DFT results

According to r2SCAN, Fe3Co2Ni7 (space group P2/m) has a volume per atom of 10.9 Å^3/atom.